Computed values

monoclinic LiLu$_{2}$NbO$_{6}$ (P2$_{1}$/c, No. 14), +1.6% biaxial strain in the (010) plane by PBEsol => computed bandgap energy 3.51 eV
monoclinic ordered Ba$_{0.5}$Ca$_{0.5}$Cu$_{2}$O$_{3}$ (P2$_{1}$/m, No. 11) by HSE06 => computed bandgap energy 0.83 eV